Computed values

| Compound | Symmetry | Case | Functional | Remark | Result |
|---|---|---|---|---|---|
| inward transport of oxygen atoms at the (111)-oriented rhodium surface | - | 3 O adatoms per cell (5.3 per nm²), the least tightly bound one going from its lowest-energy absorbed state up to 2.15 Å deep to the lowest-energy one 2.15–4.3 Å deep, the rest staying on the surface | RPBE on rescaled rev-vdW-DF2 geometries | not checked against measurements; not the effective barrier, as the route passes a lower minimum that would trap the atom | energy of the saddle point relative to the starting site (without zero-point energy) 2.28 eV |
| OH-terminated SiO₂(101) (α-cristobalite, single silanols, 4.9 OH nm⁻²) | - | etch step (*CH2)Si(CH3)3 + HCl(g) → *CH3 + SiCl(CH3)3(g) (HCl breaking the last Si-C back bond), A_cell = 1.63 nm² | HSE06-D3(BJ)//r2SCAN+rVV10 with a CCSD(T) cluster correction | r2SCAN+rVV10 missed its lab check on barriers | activation barrier (from the adsorbed state) 1.21 eV; transition-state energy (relative to the separated reactants) 0.89 eV; reverse barrier (from the adsorbed products) 2.31 eV; overall barrier (largest rise from any state to a later one, desorption included) 1.21 eV |
| aqueous cleavage of the Ge-O bond of Ge(GeH3)3-OH (a cluster model of germanium) by HF2⁻ | - | associative attack at 1 molar etchant, with 3 more water molecules included explicitly | r2SCAN-D4/SMD//B3LYP-D4 | this method missed its lab check; the change with temperature is unreliable | log10 of the Eyring rate per bond in s⁻¹ (80 °C, 1 mol/L of etchant) 5.2 |
| w-aluminum nitride | - | Hf_Al-Y_Al complex, charge -1, spin 1, about Cs symmetry, nucleus: Hf with 5 N at 2.08 to 2.85 Å, part of the defect and with the most spin | DD-PBE0 on HSE06 geometries | hardly checked against measurements for such a metal; the orbital term is left out, and may be large; the isotropic part lacks core polarization | isotropic ¹⁷⁷Hf hyperfine coupling a 63.9 MHz; axial ¹⁷⁷Hf hyperfine coupling b (A∥ = a + 2b) -7.68 MHz |
| gaseous Cu(PF3) | - | name: (trifluorophosphine)copper | G0W0@ωB97X-D3(BJ)//ωB97X-D3(BJ) | not checked against measurements | binding energy of occupied level 13 (counted from the highest, with levels of like energy grouped) 40.5 eV |
| W at a Σ = 13 (431)[1̄11] symmetric tilt GB in face-centred cubic Cu | - | 1 solute atom per 0.98 nm² | RPBE | only its sign in r2SCAN was checked against measurements | Rice-Wang change in the work of separation per solute atom (negative if embrittling) (solute at its most stable site on either fracture surface) -0.12 eV |
| aqueous etching of the Si–O linkage of the cluster Si(OH)₃-OC₂H₅, a model of deposited SiO₂, by HF | - | associative attack at 1 molar etchant, with 3 more water molecules included explicitly | LC-ωPBE-D3(BJ)/SMD//B3LYP-D4 | this method missed its lab check | Gibbs energy barrier at 25 °C (largest rise from the reactants or any minimum reached first) 70.4 kJ/mol; log10 of the Eyring rate per bond in s⁻¹ (25 °C, 1 mol/L of etchant) 0.5 |
| amorphous HfO₂ after 0.8 per nm² O-to-2 Cl replacements on the bare surface | - | recoil ejection of Hf from the surface, outward normal kick, Hf site with 5 Hf-O and 1 Hf-Cl bonds to the surface, 1.50 Å down from the uppermost atom, 1.19 nm² surface cell at 0 K | HSE06 on r2SCAN geometries | not checked against measurements; a learned potential made the glass | frozen-atom removal energy (to take neutral Hf far away with every atom frozen) 23.86 eV |
| zinc-blende SiGe | F-43m | Nb on Si's site, an ordered alloy, charge -1, spin 1, about Td symmetry, nucleus: Si with 4 Ge at 2.38 to 2.40 Å, 3.96 Å from the atom with the most spin, mean of 12 alike | DD-PBE0 on HSE06 geometries | the isotropic part lacks core polarization | isotropic ²⁹Si hyperfine coupling a -24.0 MHz; axial ²⁹Si hyperfine coupling b (A∥ = a + 2b) -0.70 MHz |
| Ga₂O₃ in the amorphous phase | - | Ga atom (bonded to 5 O at 1.86 to 2.02 Å), quenched structure 6, no defects | r2SCAN meta-GGA | such values missed their lab check; a learned potential made the glass | quadrupole coupling C_Q of ⁷¹Ga -11.8 MHz; field-gradient asymmetry η 0.72 |
| R3m phase of InGaZnO₄ with tungsten impurities occupying 6.25% of the zinc lattice sites (7.7×10²⁰ per cm³) | - | Ga and Zn in different layers, q = 0 dopant with periodic images, r2SCAN lattice of the undoped host, site point group 3m, no SOC | LAK on r2SCAN geometries | not checked against measurements | mean energy of the second-lowest majority-spin W d level in the conduction band (above the valence band edge) 4.57 eV; bottom of the second-lowest majority-spin W d level in the conduction band (above the valence band edge) 4.51 eV; top of the second-lowest majority-spin W d level in the conduction band (above the valence band edge) 4.62 eV; filling of the second-lowest majority-spin W d level in the conduction band 0.0 %; share on W of the second-lowest majority-spin W d level in the conduction band 59 % |
| cubic Al₈SbAs₇ | F4̄3m | Ba_Al, ordered alloy, 16e site, CN = 4 (As), mean bond 2.48 Å | r2SCAN with HSE06 band edges | such peaks were too low in GaN; this method missed its lab check on levels | emission peak if radiative (electron capture at charge 0) 0.60 eV |
| amorphous In-Ga-Zn oxide (In:Ga:Zn = 1:2:1) | - | Ga atom (bonded to 4 O; 3.05 Å from the defect) at an O vacancy (charge +2; the missing O was bonded to 1 In and 2 Ga; nearest metals Ga at 2.0 Å, In at 2.4 Å, Ga at 3.0 Å, Ga at 3.1 Å and Ga at 3.2 Å) | r2SCAN meta-GGA | not checked against measurements; a learned potential made the glass; without the cell's charged background, about 0.2 eV higher per unit of positive charge; with the core hole its sign may differ | initial-state Ga 1s binding-energy shift (relative to its element's mean in the defect-free film) 0.06 eV; initial-state Ga 1s binding-energy shift (relative to the same atom without the defect) -0.07 eV |
| pre-reactive complex for the protonolysis reaction Ta(NH₂)₃I₂ + NH₃ → Ta(NH₂)₄I + HI in the gas phase | - | singlet spin state | ωB97X-D3(BJ) | - | H-I distance (bond that the reaction forms) 2.91 Å; H-I Mayer bond order (bond that the reaction forms) 0.00 |
| the reaction MoO2(acac)2(g) + 4 HCOOH(g) → Mo(s) + 11 HCHO(g) + 3 CO(g) | - | acac: acetylacetonate | r2SCAN+rVV10//rev-vdW-DF2 | this method missed its lab check, putting depositions too far uphill | electronic reaction energy 17.14 eV; reaction free energy with each gas at 1 bar (200 °C) 9.12 eV; reaction free energy with each gas at 1 bar (300 °C) 7.69 eV; reaction free energy with each gas at 1 bar (400 °C) 6.27 eV |
| cubic indium(III) arsenide | F4̄3m | Au_In, charge state 0, 2 unpaired spins | r2SCAN meta-GGA | - | displacement of Au from the lattice site 0.07 Å |